- Si doped with Al at 1×10¹⁷ cm⁻³ under +0.6% strain: VASP (PBEsol) binding energy E_b 37.5 meV, RMS radius 2.79 nm
- GaAs with 1×10¹⁶ cm⁻³ Ge at +0.4% strain: VASP (r²SCAN) binding energy E_b 26.9 meV, RMS radius 3.61 nm, dopant freeze-out temperature 84.0 K
- Ga-doped Si (1×10¹⁶ cm⁻³) under a strain of +0.35%: VASP (PBEsol) binding energy E_b 42.4 meV, RMS radius 2.56 nm
- InP:C ([C] = 2×10¹⁴ cm⁻³, ε = +0.6%): effective-mass theory with HSE06 parameters and dopant level binding energy E_b 35.8 meV, RMS radius 2.78 nm
- Si with 5×10¹⁶ cm⁻³ Bi at −0.2% strain: VASP (r²SCAN) binding energy E_b 50.3 meV, RMS radius 2.30 nm, dopant freeze-out temperature 135 K